free-standing ZrO₂ slab (parent phase: polar orthorhombic Pca21, orientation: (001), cation layers: 8), polar axis c, bare, faces named by its polarization as cut by r²SCAN on r²SCAN+rVV10 geometries (remark: not checked against measurements; the film left that phase as it relaxed, and what it became depends on the search) => vacuum level offset ΔE_vac (positive polar face minus negative polar face) 0.00 eV